Formula; Symmetry; System; Functional; d_NN(Ta–F) at q = +5 [Å]; d_NN(Ta–F) at q = +4 [Å]; d_NN(Ta–F) at q = +2 [Å]; d_NN(Ta–F) at q = +1 [Å]; d_NN(Ta–F) at q = 0 [Å]; d_NN(Ta–F) at q = -1 [Å]
alpha-AlF3; R-3c, #167; Ta interstitial defect (Ta_i); DFT (r2SCAN); 1.86; 2.00; 2.03; 2.12; 1.99; 2.01